1. MoCl3 [Pm-3m], at 1.5 GPa: SCAN (remark: doubtful) k at 193 nm 1.300
2. tetragonal Mg2Hg3Se5 [I-4m2]: GGA-PBEsol k at 193 nm 1.691
3. Cs4Pb2Cl4IBr3 [Amm2]: HSE06 hybrid DFT (remark: doubtful) k at 193 nm 0.876
4. monoclinic In2TaNbO8 [P2]: r2SCAN meta-GGA (remark: doubtful: two programs disagree under PBEsol) k at 193 nm 1.319
5. double perovskite Sr2AlTaO6 [Fm-3m]: GGA-PBEsol (remark: doubtful: two programs disagree under PBEsol) k at 193 nm 0.565
6. CuPdCo2O4 [P2/m]: r2SCAN meta-GGA (remark: doubtful: two programs disagree under PBEsol) k at 193 nm 1.572
7. Zn8SeTe7 [Pmm2], +3.6% shear strain between [100] and [001]: BEEF-vdW (remark: doubtful) k at 193 nm 2.459
8. tetragonal KSrSb [P4/nmm]: GGA-PBEsol k at 193 nm 1.125
9. monoclinic PSeCl [P21/m]: rev-vdW-DF2 k at 193 nm 1.862
10. monoclinic NaHSe [C2/m]: r²SCAN+D3(BJ) (remark: doubtful) k at 193 nm 1.019
11. Sc6TeO12 [R-3]: HSE06 hybrid DFT (remark: doubtful: two programs disagree under PBEsol) k at 193 nm 0.117
12. monoclinic Zr2SOH2Br2 [Pm]: rev-vdW-DF2 k at 193 nm 1.930
13. orthorhombic Fr4AgBr3 [Cmmm]: GGA-PBEsol k at 193 nm 0.590
14. CuNbO3 [P21/c]: GGA-PBEsol k at 193 nm 1.473
15. orthorhombic ZnPb3O4 [Amm2]: GGA-PBEsol k at 193 nm 1.491
16. Ba3As2S8 [P-3m1]: GGA-PBEsol k at 193 nm 2.194